adsorbate-free Mo (110) facet, surface Mo atom (bonded to 10 Mo, and to Cl of the adsorbate; level with the adsorbate-free surface's top heavy atom; one of 3 alike) beside reacted SiMe3Cl (split into C3H9Si (on Mo) and Cl (on Mo)), adsorbate coverage of 0.89 per nm²
functional: r2SCAN on r2SCAN+rVV10 geometries
remark: other products may be lower
Q_Bader of Mo (ground state): 0.10 e
QTAIM charge of Mo in the presence of the core hole, including the hole's charge: -0.32 e